Relaxed structures from a DFT study of the reaction Ga(CH3)2* → GaCH3* + CH3* (decomposition of an adsorbed fragment; the group's CH3 moves to a surface Ga atom that is bonded to its site, and its Ga atom bonds to a surface Ga atom that is bonded to its site) at two bonded surface atoms (Ga-CH3 and P-Ga(CH3)2) on otherwise clean GaP(110)

They can include metastable forms, forms that only their symmetry keeps from distorting, and reference structures, such as a clean host or a free molecule. Many lattices were held, and may come from another functional. Learned potentials proposed many of the starting structures, and made any amorphous part.

A slab (3 C, 31 Ga, 21 H and 30 P atoms), relaxed in r2SCAN+rVV10 with the first 24 atoms held:
85
Lattice="11.5332 0 0 0 10.8736 0 0 0 25" pbc="T T F"
H 1.922 3.625 6
H 5.767 3.625 6
H 9.611 3.625 6
H 1.922 9.062 6
H 5.767 9.062 6
H 9.611 9.062 6
H 0 0.534 6.114
H 3.844 0.534 6.114
H 7.689 0.534 6.114
H 0 5.97 6.114
H 3.844 5.97 6.114
H 7.689 5.97 6.114
P 0 1.359 7.282
P 3.844 1.359 7.282
P 7.689 1.359 7.282
Ga 1.922 2.718 7.282
Ga 5.767 2.718 7.282
Ga 9.611 2.718 7.282
P 0 6.796 7.282
P 3.844 6.796 7.282
P 7.689 6.796 7.282
Ga 1.922 8.155 7.282
Ga 5.767 8.155 7.282
Ga 9.611 8.155 7.282
P 1.923 4.017 9.216
P 5.767 4.006 9.229
P 9.609 4.014 9.215
Ga 3.851 5.371 9.18
Ga 7.684 5.371 9.177
Ga 11.531 5.37 9.174
P 1.923 9.449 9.217
P 5.767 9.448 9.218
P 9.61 9.449 9.216
Ga 3.846 10.807 9.17
Ga 7.688 10.812 9.179
Ga 11.532 10.809 9.178
P 3.852 1.3 11.096
P 7.688 1.284 11.117
P 11.532 1.285 11.12
Ga 1.92 2.651 11.112
Ga 9.606 2.651 11.115
P 3.847 6.704 11.134
P 7.689 6.707 11.125
P 11.53 6.707 11.119
Ga 1.921 8.067 11.104
Ga 5.77 8.074 11.111
Ga 9.609 8.079 11.111
Ga 5.782 2.668 11.159
P 1.934 4.031 13.045
P 9.603 4.023 13.045
P 1.918 9.464 13.015
P 5.788 9.468 13.029
P 9.598 9.472 13.022
Ga 3.858 10.796 13.005
Ga 7.688 0 13.118
P 5.774 3.966 13.11
Ga 3.896 5.372 13.126
Ga 7.66 5.37 13.107
Ga 11.527 5.378 13.101
Ga 11.524 10.817 13.088
Ga 1.916 7.72 14.535
Ga 9.618 7.729 14.536
Ga 1.81 2.288 14.555
Ga 9.57 2.275 14.568
Ga 5.789 7.732 14.565
P 3.865 1.278 14.958
Ga 5.896 2.648 15.097
P 0.001 6.582 15.145
P 7.695 1.127 15.162
P 11.486 1.123 15.163
P 3.847 6.617 15.16
P 7.706 6.592 15.152
H 1.254 9.655 16.352
H 6.266 9.794 16.398
Ga 3.745 10.382 16.478
C 5.707 3.642 16.788
H 4.772 4.207 16.813
H 6.537 4.341 16.913
C 2.033 9.683 17.118
C 5.464 9.721 17.139
H 5.372 8.698 17.51
H 5.72 2.927 17.615
H 2.168 8.694 17.564
H 1.65 10.362 17.89
H 5.782 10.359 17.973

A slab (3 C, 31 Ga, 21 H and 30 P atoms), relaxed in r2SCAN+rVV10 with the first 24 atoms held:
85
Lattice="11.5332 0 0 0 10.8736 0 0 0 25" pbc="T T F"
H 1.922 3.625 6
H 5.767 3.625 6
H 9.611 3.625 6
H 1.922 9.062 6
H 5.767 9.062 6
H 9.611 9.062 6
H 0 0.534 6.114
H 3.844 0.534 6.114
H 7.689 0.534 6.114
H 0 5.97 6.114
H 3.844 5.97 6.114
H 7.689 5.97 6.114
P 0 1.359 7.282
P 3.844 1.359 7.282
P 7.689 1.359 7.282
Ga 1.922 2.718 7.282
Ga 5.767 2.718 7.282
Ga 9.611 2.718 7.282
P 0 6.796 7.282
P 3.844 6.796 7.282
P 7.689 6.796 7.282
Ga 1.922 8.155 7.282
Ga 5.767 8.155 7.282
Ga 9.611 8.155 7.282
P 1.926 4.029 9.193
P 5.77 3.994 9.239
P 9.607 4.009 9.223
Ga 3.864 5.372 9.174
Ga 7.682 5.372 9.184
Ga 11.524 5.371 9.172
P 1.923 9.447 9.218
P 5.774 9.454 9.216
P 9.604 9.453 9.215
Ga 3.847 10.807 9.178
Ga 7.688 10.817 9.179
Ga 11.532 10.804 9.177
P 0.003 1.283 11.119
P 3.845 1.277 11.122
P 7.687 1.271 11.13
Ga 1.928 2.647 11.062
Ga 9.601 2.638 11.123
P 3.869 6.728 11.109
P 7.689 6.699 11.144
P 11.512 6.726 11.103
Ga 1.923 8.064 11.105
Ga 5.783 8.096 11.119
Ga 9.598 8.092 11.116
Ga 5.773 2.646 11.173
P 1.936 4.161 12.889
P 1.921 9.421 13.034
P 9.605 9.478 13.045
P 5.767 3.929 13.132
P 9.604 3.984 13.07
Ga 7.652 5.339 13.128
Ga 3.94 5.397 13.081
Ga 11.485 5.405 13.077
P 5.773 9.477 13.055
Ga 0.023 10.794 13.073
Ga 3.823 10.796 13.078
Ga 7.685 10.868 13.142
Ga 1.921 2.464 14.359
Ga 9.608 7.715 14.545
Ga 1.918 7.685 14.579
Ga 5.772 7.715 14.563
Ga 9.549 2.262 14.651
P 3.769 1.265 15.016
P 0.106 1.243 15.07
P 11.515 6.545 15.143
P 3.855 6.561 15.142
P 7.67 1.097 15.209
Ga 5.832 2.626 15.157
P 7.694 6.583 15.158
H 1.109 9.161 16.349
Ga 2.142 0.571 16.711
H 2.869 8.986 16.701
C 5.705 3.633 16.842
H 4.791 4.228 16.878
H 6.562 4.303 16.952
C 1.944 9.506 16.969
H 2.044 2.979 17.624
H 5.705 2.917 17.669
H 1.698 9.25 18.003
C 2.044 1.981 18.069
H 1.14 1.867 18.673
H 2.915 1.905 18.726

A slab (3 C, 31 Ga, 21 H and 30 P atoms), relaxed in r2SCAN+rVV10 with the first 24 atoms held:
85
Lattice="11.5332 0 0 0 10.8736 0 0 0 25" pbc="T T F"
H 1.922 3.625 6
H 5.767 3.625 6
H 9.611 3.625 6
H 1.922 9.062 6
H 5.767 9.062 6
H 9.611 9.062 6
H 0 0.534 6.114
H 3.844 0.534 6.114
H 7.689 0.534 6.114
H 0 5.97 6.114
H 3.844 5.97 6.114
H 7.689 5.97 6.114
P 0 1.359 7.282
P 3.844 1.359 7.282
P 7.689 1.359 7.282
Ga 1.922 2.718 7.282
Ga 5.767 2.718 7.282
Ga 9.611 2.718 7.282
P 0 6.796 7.282
P 3.844 6.796 7.282
P 7.689 6.796 7.282
Ga 1.922 8.155 7.282
Ga 5.767 8.155 7.282
Ga 9.611 8.155 7.282
P 1.925 4.02 9.208
P 5.77 4 9.238
P 9.606 4.012 9.226
Ga 3.856 5.366 9.171
Ga 7.682 5.372 9.183
Ga 11.53 5.365 9.169
P 1.923 9.441 9.226
P 9.602 9.449 9.215
P 5.777 9.451 9.215
Ga 3.848 10.805 9.17
Ga 7.688 10.819 9.18
Ga 11.531 10.802 9.163
P 0.004 1.309 11.07
P 3.843 1.304 11.083
P 7.684 1.287 11.126
Ga 9.599 2.649 11.135
Ga 1.928 2.672 11.117
P 3.877 6.714 11.112
P 11.503 6.706 11.111
Ga 1.923 8.028 11.097
Ga 5.785 8.086 11.113
Ga 9.594 8.078 11.109
Ga 5.77 2.662 11.178
P 7.688 6.676 11.159
P 1.939 4.106 12.964
P 1.925 9.448 13.015
P 5.757 9.499 13.022
P 9.612 9.494 13.013
Ga 0.022 10.823 12.98
Ga 3.82 10.849 13.018
P 9.617 3.946 13.126
Ga 3.902 5.383 13.088
Ga 11.518 5.378 13.088
Ga 7.681 10.859 13.111
P 5.744 3.903 13.171
Ga 7.651 5.306 13.154
Ga 1.921 7.671 14.516
Ga 5.781 7.748 14.525
Ga 9.607 7.739 14.509
Ga 9.504 2.19 14.702
P 0.161 1.297 14.917
Ga 1.94 2.902 14.924
P 3.697 1.271 14.961
P 3.867 6.614 15.134
P 7.695 6.614 15.145
P 11.512 6.591 15.131
P 7.641 1.007 15.23
Ga 5.841 2.557 15.199
Ga 1.945 0.044 15.93
C 1.846 3.751 16.704
C 5.719 3.622 16.847
H 4.842 4.271 16.835
H 2.493 4.629 16.756
H 0.821 4.062 16.916
H 6.612 4.247 16.939
H 0.986 8.861 17.122
C 1.809 9.551 17.319
H 2.744 9.002 17.437
H 2.17 3.037 17.469
H 5.663 2.947 17.704
H 1.587 10.084 18.251

A slab (3 C, 31 Ga, 21 H and 30 P atoms), relaxed in r2SCAN+rVV10 with the first 24 atoms held:
85
Lattice="11.5332 0 0 0 10.8736 0 0 0 25" pbc="T T F"
H 1.922 3.625 6
H 5.767 3.625 6
H 9.611 3.625 6
H 1.922 9.062 6
H 5.767 9.062 6
H 9.611 9.062 6
H 0 0.534 6.114
H 3.844 0.534 6.114
H 7.689 0.534 6.114
H 0 5.97 6.114
H 3.844 5.97 6.114
H 7.689 5.97 6.114
P 0 1.359 7.282
P 3.844 1.359 7.282
P 7.689 1.359 7.282
Ga 1.922 2.718 7.282
Ga 5.767 2.718 7.282
Ga 9.611 2.718 7.282
P 0 6.796 7.282
P 3.844 6.796 7.282
P 7.689 6.796 7.282
Ga 1.922 8.155 7.282
Ga 5.767 8.155 7.282
Ga 9.611 8.155 7.282
P 1.924 4.016 9.216
P 5.767 4.006 9.229
P 9.61 4.014 9.215
Ga 3.851 5.371 9.18
Ga 7.684 5.371 9.177
Ga 11.531 5.37 9.173
P 1.923 9.449 9.216
P 5.768 9.447 9.218
P 9.61 9.449 9.216
Ga 3.847 10.806 9.169
Ga 7.688 10.812 9.179
Ga 11.532 10.809 9.178
P -0.001 1.285 11.119
P 3.853 1.299 11.096
P 7.689 1.285 11.116
Ga 1.921 2.65 11.113
Ga 9.607 2.651 11.114
P 3.846 6.703 11.135
P 7.69 6.706 11.125
P 11.53 6.706 11.118
Ga 1.921 8.067 11.102
Ga 5.77 8.073 11.111
Ga 9.609 8.078 11.11
Ga 5.781 2.668 11.16
P 1.933 4.029 13.047
P 9.603 4.023 13.045
P 1.917 9.464 13.013
P 5.789 9.467 13.028
P 9.598 9.472 13.021
Ga 3.858 10.795 13.006
Ga 7.688 0 13.118
P 5.772 3.967 13.11
Ga 3.893 5.373 13.128
Ga 7.659 5.369 13.107
Ga 11.527 5.378 13.101
Ga 11.523 10.817 13.086
Ga 1.914 7.721 14.534
Ga 9.616 7.729 14.536
Ga 1.812 2.285 14.557
Ga 9.573 2.273 14.568
Ga 5.788 7.733 14.565
P 3.866 1.274 14.961
Ga 5.896 2.648 15.096
P 0 6.582 15.145
P 7.696 1.128 15.161
P 11.487 1.12 15.162
P 3.845 6.62 15.162
P 7.704 6.591 15.152
H 1.271 9.622 16.357
H 6.27 9.798 16.394
Ga 3.747 10.38 16.488
C 5.708 3.644 16.786
H 4.775 4.21 16.811
H 6.54 4.343 16.909
C 2.034 9.698 17.137
C 5.47 9.717 17.135
H 5.381 8.69 17.5
H 5.722 2.931 17.616
H 2.171 8.732 17.629
H 1.624 10.407 17.866
H 5.787 10.349 17.974

A slab (3 C, 31 Ga, 21 H and 30 P atoms), relaxed in r2SCAN+rVV10 with the first 24 atoms held:
85
Lattice="11.5332 0 0 0 10.8736 0 0 0 25" pbc="T T F"
H 1.922 3.625 6
H 5.767 3.625 6
H 9.611 3.625 6
H 1.922 9.062 6
H 5.767 9.062 6
H 9.611 9.062 6
H 0 0.534 6.114
H 3.844 0.534 6.114
H 7.689 0.534 6.114
H 0 5.97 6.114
H 3.844 5.97 6.114
H 7.689 5.97 6.114
P 0 1.359 7.282
P 3.844 1.359 7.282
P 7.689 1.359 7.282
Ga 1.922 2.718 7.282
Ga 5.767 2.718 7.282
Ga 9.611 2.718 7.282
P 0 6.796 7.282
P 3.844 6.796 7.282
P 7.689 6.796 7.282
Ga 1.922 8.155 7.282
Ga 5.767 8.155 7.282
Ga 9.611 8.155 7.282
P 1.923 4.02 9.207
P 5.769 4 9.238
P 9.604 4.012 9.226
Ga 3.854 5.365 9.17
Ga 7.681 5.373 9.181
Ga 11.528 5.364 9.168
P 1.922 9.442 9.225
P 9.601 9.449 9.215
P 5.777 9.451 9.214
Ga 3.848 10.803 9.168
Ga 7.689 10.818 9.18
Ga 11.529 10.801 9.161
P 0.004 1.309 11.068
P 3.842 1.304 11.081
P 7.683 1.287 11.125
Ga 9.6 2.648 11.135
Ga 1.927 2.672 11.116
P 3.875 6.714 11.11
P 11.5 6.707 11.11
Ga 1.919 8.028 11.098
Ga 5.783 8.083 11.11
Ga 9.589 8.077 11.108
Ga 5.77 2.661 11.176
P 7.685 6.673 11.159
P 1.938 4.108 12.963
P 1.923 9.45 13.016
P 5.754 9.499 13.018
P 9.608 9.494 13.011
Ga 0.019 10.823 12.978
Ga 3.82 10.851 13.018
P 9.619 3.947 13.125
Ga 3.903 5.38 13.084
Ga 11.518 5.381 13.088
Ga 7.677 10.858 13.109
P 5.745 3.901 13.169
Ga 7.65 5.302 13.154
Ga 1.918 7.671 14.515
Ga 5.777 7.747 14.518
Ga 9.604 7.74 14.509
Ga 9.502 2.188 14.697
P 0.161 1.3 14.914
Ga 1.942 2.907 14.925
P 3.695 1.271 14.961
P 3.866 6.613 15.128
P 7.692 6.614 15.143
P 11.51 6.594 15.133
P 7.639 1.007 15.227
Ga 5.836 2.557 15.199
Ga 1.939 0.045 15.926
C 1.834 3.755 16.705
H 4.862 4.299 16.817
H 2.466 4.644 16.762
C 5.71 3.614 16.851
H 0.803 4.045 16.918
H 6.625 4.199 16.979
H 2.727 8.903 17.303
H 0.937 8.964 17.254
C 1.852 9.554 17.323
H 2.17 3.044 17.468
H 5.596 2.934 17.7
H 1.849 10.098 18.274

A slab (3 C, 31 Ga, 21 H and 30 P atoms), relaxed in r2SCAN+rVV10 with the first 24 atoms held:
85
Lattice="11.5332 0 0 0 10.8736 0 0 0 25" pbc="T T F"
H 1.922 3.625 6
H 5.767 3.625 6
H 9.611 3.625 6
H 1.922 9.062 6
H 5.767 9.062 6
H 9.611 9.062 6
H 0 0.534 6.114
H 3.844 0.534 6.114
H 7.689 0.534 6.114
H 0 5.97 6.114
H 3.844 5.97 6.114
H 7.689 5.97 6.114
P 0 1.359 7.282
P 3.844 1.359 7.282
P 7.689 1.359 7.282
Ga 1.922 2.718 7.282
Ga 5.767 2.718 7.282
Ga 9.611 2.718 7.282
P 0 6.796 7.282
P 3.844 6.796 7.282
P 7.689 6.796 7.282
Ga 1.922 8.155 7.282
Ga 5.767 8.155 7.282
Ga 9.611 8.155 7.282
P 1.924 4.025 9.213
P 5.769 4.002 9.231
P 9.604 4.022 9.209
Ga 3.858 5.373 9.18
Ga 7.676 5.375 9.176
Ga 11.528 5.371 9.181
P 1.922 9.44 9.211
P 9.609 9.438 9.229
P 5.767 9.451 9.222
Ga 0 10.797 9.161
Ga 3.841 10.805 9.166
Ga 7.692 10.812 9.184
P 3.856 1.306 11.087
P 7.696 1.292 11.127
P 11.53 1.312 11.082
Ga 1.931 2.663 11.11
Ga 9.606 2.674 11.113
P 3.847 6.695 11.132
P 7.667 6.697 11.132
P 11.527 6.685 11.143
Ga 1.913 8.042 11.09
Ga 5.76 8.08 11.119
Ga 9.601 8.053 11.125
Ga 5.78 2.668 11.167
Ga 0.001 10.734 12.929
P 9.621 4.088 13.035
P 1.915 9.409 12.961
P 5.765 9.465 13.048
P 9.584 9.45 13.042
Ga 3.801 10.781 12.971
P 5.746 3.921 13.143
P 1.943 4.038 13.064
Ga 7.624 5.359 13.116
Ga 7.673 10.849 13.106
Ga 3.907 5.402 13.15
Ga 0.048 5.473 13.219
Ga 9.353 2.38 14.53
Ga 1.975 2.301 14.565
Ga 5.803 7.695 14.572
Ga 9.675 7.705 14.584
P 11.425 1.307 14.87
Ga 2.043 8.13 14.939
P 3.805 1.04 15.063
Ga 5.779 2.563 15.137
P 7.737 6.579 15.15
P 7.636 1.079 15.195
P 3.866 6.623 15.155
P 0.115 6.721 15.23
H 0.327 10.18 16.233
C 11.282 0.227 16.358
Ga 2.994 9.942 16.393
H 10.227 10.839 16.481
C 5.6 3.571 16.817
H 4.674 4.149 16.83
H 6.437 4.264 16.934
H 0.083 0.758 17.251
H 5.601 2.862 17.651
H 4.838 10.195 18.115
C 3.746 10.228 18.191
H 3.475 0.347 18.561
H 3.417 9.468 18.902

A slab (3 C, 31 Ga, 21 H and 30 P atoms), relaxed in r2SCAN+rVV10 with the first 24 atoms held:
85
Lattice="11.5332 0 0 0 10.8736 0 0 0 25" pbc="T T F"
H 1.922 3.625 6
H 5.767 3.625 6
H 9.611 3.625 6
H 1.922 9.062 6
H 5.767 9.062 6
H 9.611 9.062 6
H 0 0.534 6.114
H 3.844 0.534 6.114
H 7.689 0.534 6.114
H 0 5.97 6.114
H 3.844 5.97 6.114
H 7.689 5.97 6.114
P 0 1.359 7.282
P 3.844 1.359 7.282
P 7.689 1.359 7.282
Ga 1.922 2.718 7.282
Ga 5.767 2.718 7.282
Ga 9.611 2.718 7.282
P 0 6.796 7.282
P 3.844 6.796 7.282
P 7.689 6.796 7.282
Ga 1.922 8.155 7.282
Ga 5.767 8.155 7.282
Ga 9.611 8.155 7.282
P 1.924 4.024 9.214
P 5.769 4.002 9.23
P 9.604 4.022 9.209
Ga 3.858 5.373 9.178
Ga 7.676 5.375 9.177
Ga 11.528 5.372 9.181
P 1.922 9.44 9.212
P 9.609 9.438 9.228
P 5.768 9.452 9.222
Ga 0.001 10.798 9.161
Ga 3.842 10.805 9.167
Ga 7.692 10.812 9.184
P 3.856 1.308 11.088
P 7.696 1.291 11.126
P 11.531 1.312 11.081
Ga 1.931 2.665 11.112
Ga 9.606 2.673 11.113
P 3.847 6.696 11.128
P 7.668 6.698 11.132
P 11.528 6.686 11.144
Ga 1.913 8.044 11.091
Ga 5.76 8.079 11.119
Ga 9.602 8.053 11.123
Ga 5.782 2.669 11.166
Ga 0 10.737 12.93
P 9.622 4.085 13.036
P 1.913 9.412 12.965
P 5.765 9.466 13.049
P 9.583 9.451 13.039
Ga 3.803 10.787 12.976
P 5.751 3.923 13.139
P 1.944 4.037 13.067
Ga 3.91 5.398 13.139
Ga 7.626 5.36 13.117
Ga 7.673 10.851 13.107
Ga 0.048 5.467 13.215
Ga 9.361 2.374 14.53
Ga 1.976 2.296 14.567
Ga 5.806 7.696 14.577
Ga 9.669 7.71 14.581
P 11.43 1.3 14.871
Ga 2.019 8.103 14.926
P 3.816 1.059 15.068
Ga 5.782 2.565 15.133
P 3.865 6.618 15.142
P 7.64 1.081 15.195
P 7.737 6.579 15.154
P 0.102 6.71 15.231
H 0.407 10.204 16.241
C 11.296 0.206 16.348
Ga 3.283 9.788 16.272
H 10.253 10.761 16.433
C 5.621 3.584 16.808
H 4.694 4.16 16.83
H 6.458 4.279 16.909
H 5.698 9.841 17.134
H 0.037 0.754 17.251
H 5.636 2.882 17.648
C 4.728 9.676 17.615
H 4.732 8.71 18.124
H 4.595 10.477 18.349
